Computed values

Task: estimate the HSEsol result for the ordered Cd0.2Hg0.8S(010) surface in Cm (t_film = 8.3 Å).
Answer: electron affinity 4.55 eV

Q: What does r²SCAN give for the PbLi2GeSe4(100) surface in I-42m (t_film = 3.4 Å)?
A: The electron affinity is 3.87 eV.

Q: What does r²SCAN+D3(BJ)-ATM give for the (11-20) surface of Mg2Cd2Se3Te in R3m (10.8 Å film)?
A: The electron affinity is 3.73 eV.

Task: estimate the HSE result for the Al4GaP4As(100) surface in Imm2 (t_film = 3.9 Å).
Answer: electron affinity 3.46 eV

Task: estimate the GGA-PBEsol result for the (110) surface of SrAgBi in F-43m (12.5 Å film).
Answer: electron affinity 3.49 eV

Q: What does optPBE-vdW give for the Zn4CdS3Te2(010) surface in Imm2 (t_film = 8.1 Å)?
A: The electron affinity is 4.14 eV.

Task: estimate the GGA-PBEsol result for the TlSbF6(100) surface in C2/m (t_film = 15.3 Å).
Answer: electron affinity 4.49 eV

Task: estimate the vdW-DF3-opt2 result for the CdNa2SiSe4(001) surface in I-42m (t_film = 9.9 Å).
Answer: electron affinity 5.68 eV

Task: estimate the HSE03 result for the alpha-TeO2(100) surface (t_film = 9.7 Å).
Answer: electron affinity 2.51 eV

Q: What does HSE12s give for a 2D form of In2Bi2Sb2Te9 in C2/m (thickness of 2 layers)?
A: The electron affinity is 4.81 eV.

Q: What does MS-PBEl give for the Sn2Mg2Sr(100) surface in P4/nmm (t_film = 7.1 Å)?
A: The electron affinity is 2.78 eV.

Task: estimate the HSE result for the HfSrP2(11-20) surface in R3m (t_film = 7.6 Å).
Answer: electron affinity 2.93 eV

Task: estimate the GGA-PBEsol result for the ordered NaCl0.8Br0.2(010) surface in C2/m (t_film = 6.0 Å).
Answer: electron affinity 2.04 eV

Q: What does r²SCAN+rVV10 give for the NiBaGe(001) surface in Cmce (t_film = 3.9 Å)?
A: The electron affinity is 3.82 eV.

Q: What does GGA-PBEsol give for a neutral vacancy on the Ga sublattice (site 5 of 8) in a sheet of Ga4Te2SeS (32 atoms per supercell) (remark: doubtful)?
A: The electron affinity is 5.28 eV.

Task: estimate the r²SCAN result for a neutral S vacancy (site 4 of 5) in a sheet of W3Mo2S10 (30-atom cell).
Answer: electron affinity 4.79 eV

Task: estimate the r²SCAN+D3(BJ)-ATM result for the ordered Ba0.5Ca0.5Te2(100) surface in P4/nbm (t_film = 10.3 Å).
Answer: electron affinity 3.58 eV

Q: What does GGA-PBEsol give for the Cd2Rb3Cl7(100) surface in I4/mmm (t_film = 7.8 Å)?
A: The electron affinity is 3.36 eV.

Task: estimate the r²SCAN+SOC result for the Pd3K2Te4(001) surface in Fmmm (t_film = 13.5 Å).
Answer: electron affinity 2.99 eV

Q: What does SCAN+rVV10 give for a 2D form of MgSb2F8 in C2/m (thickness of 2 layers)?
A: The electron affinity is 1.64 eV.

Q: What does GGA-PBEsol give for the CdLiPSe4(100) surface in I-4 (t_film = 15.4 Å)?
A: The electron affinity is 4.01 eV.

Q: What does rVV10 give for a 2D form of SiBiTe3 in P-31m (number of layers: 1)?
A: The electron affinity is 4.15 eV.

Q: What does GGA-PBEsol give for the (110) surface of SiN2 in Pa-3 (7.9 Å film)?
A: The electron affinity is 5.07 eV.

Task: estimate the HISS result for the In2GeTe(110) surface in I-42d (t_film = 9.0 Å).
Answer: electron affinity 3.64 eV